{"formula": "PtNiSi2", "case": "(010)-oriented slab, ≈12-Å-thick layer with the outermost Pt substituted by Pd, indices in the ordered crystal's lattice basis", "xc": "GGA-PBE", "electron work function [eV]": 4.36}
{"formula": "HfCd", "case": "(110) film, about 9 Å thick ({100} on the underlying cubic axes), with Tl for the outermost Cd", "xc": "GGA-PBE", "electron work function [eV]": 3.96}
{"formula": "1T-CoTe2", "case": "2D form, layer count 3", "xc": "GGA-PBE", "electron work function [eV]": 4.77}
{"formula": "FeNiI4", "case": "Te_I (next to 3 Ni) in a sheet, dopant: Te, 6.25%", "xc": "GGA-PBE", "electron work function [eV]": 4.83}
{"formula": "HfCoNiSi2(100) surface", "sg": "#119", "case": "5.5-Å-thick slab", "xc": "GGA-PBEsol", "electron work function [eV]": 4.65}
{"formula": "CaPd2As2", "sg": "I4/mmm", "case": "(100) surface, 8.6 Å film", "xc": "GGA-PBEsol", "electron work function [eV]": 4.19}
{"formula": "AuSn2(111) surface", "sg": "#225", "case": "11.5-Å-thick slab", "xc": "revPBE", "electron work function [eV]": 4.01}
{"formula": "Zr3CN2(10-10) surface", "sg": "#164", "case": "5.6-Å-thick slab", "xc": "GGA-PBEsol", "electron work function [eV]": 3.56}
{"formula": "Nb2SC MAX phase", "sg": "P63/mmc", "case": "(11-20) surface, 6.5 Å film", "xc": "GGA-PBEsol", "electron work function [eV]": 4.10}
{"formula": "ordered Hf0.5ZrTi0.5N(010) surface", "sg": "#38", "case": "7.7-Å-thick slab", "xc": "GGA-PBE", "electron work function [eV]": 3.38}
{"formula": "Cr", "case": "(111) film, about 7 Å thick, with Mo for the outermost Cr", "xc": "HSE06 hybrid DFT", "electron work function [eV]": 3.44}
{"formula": "C54 TiGe2", "sg": "Fddd", "case": "(010) surface, 6.5 Å film", "xc": "r2SCAN meta-GGA", "electron work function [eV]": 4.65}
{"formula": "KFe2As2(101) surface", "sg": "#139", "case": "3.6-Å-thick slab", "xc": "GGA-PBE", "electron work function [eV]": 4.25}
{"formula": "epsilon-FeSi(001) surface", "case": "4.4-Å-thick slab", "xc": "optB88-vdW", "remark": "doubtful", "electron work function [eV]": 4.89}
{"formula": "AuCuSb2", "sg": "P-3m1", "case": "(10-10) surface, 11.3 Å film", "xc": "GGA-PBEsol", "electron work function [eV]": 4.44}
{"formula": "AlB2(11-20) surface", "sg": "#191", "case": "9.0-Å-thick slab", "xc": "GGA-PBE", "electron work function [eV]": 4.81}
{"formula": "AgInSe2(100) surface", "sg": "#129", "case": "3.9-Å-thick slab", "xc": "PBE+D3(BJ)", "electron work function [eV]": 4.30}
{"formula": "NbWMo2", "sg": "Cmm2", "case": "(010) surface, 4.5 Å film", "xc": "r2SCAN+rVV10", "electron work function [eV]": 4.60}
{"formula": "MnSe2(001) surface", "sg": "#205", "case": "11.6-Å-thick slab", "xc": "GGA-PBEsol", "remark": "not the ground state", "electron work function [eV]": 4.78}
{"formula": "AgCu2Sn", "case": "(100) film, about 9 Å thick (on the ordered crystal's own axes)", "xc": "r2SCAN meta-GGA", "electron work function [eV]": 4.53}
{"formula": "ordered Hf0.5Ti0.5GeSi(110) surface", "sg": "#22", "case": "6.6-Å-thick slab", "xc": "GGA-PBE", "electron work function [eV]": 4.57}
{"formula": "h-TiAl2(100) surface", "case": "3.9-Å-thick slab", "xc": "r2SCAN meta-GGA", "electron work function [eV]": 4.25}
{"formula": "MnFeCo2(010) surface", "sg": "#71", "case": "4.1-Å-thick slab", "xc": "GGA-PBE", "electron work function [eV]": 4.78}
{"formula": "HfSeTe", "sg": "#164", "case": "2D form, layer count 2", "xc": "DFT-LDA", "electron work function [eV]": 5.02}
{"formula": "CoCu(10-10) surface", "sg": "#164", "case": "6.5-Å-thick slab", "xc": "GGA-PBE", "electron work function [eV]": 4.67}
{"formula": "NbAs2(100) surface", "sg": "#12", "case": "12.3-Å-thick slab", "xc": "DFT-LDA", "electron work function [eV]": 4.92}
{"formula": "ReP3(001) surface", "sg": "#62", "case": "5.2-Å-thick slab", "xc": "GGA-PBE", "electron work function [eV]": 5.08}
{"formula": "NbVAs4", "sg": "Cm", "case": "(010) surface, 10.1 Å film", "xc": "WC", "electron work function [eV]": 4.44}
{"formula": "PtAgCuZn", "case": "(110)-oriented slab, ≈9-Å-thick layer with the outermost Ag substituted by Au, indices in the ordered crystal's lattice basis", "xc": "r2SCAN meta-GGA", "electron work function [eV]": 4.99}
{"formula": "C49 ZrSi2(001) surface", "case": "3.7-Å-thick slab", "xc": "GGA-PBE", "electron work function [eV]": 3.93, "measured": "ZrSi2 (Cmcm): work function 3.95 eV"}
{"formula": "orthorhombic Ni3Sn2(001) surface", "case": "4.1-Å-thick slab", "xc": "r2SCAN meta-GGA", "electron work function [eV]": 4.60}
{"formula": "ZrPtGe2(100) surface", "sg": "#31", "case": "8.2-Å-thick slab", "xc": "SCAN", "electron work function [eV]": 4.20}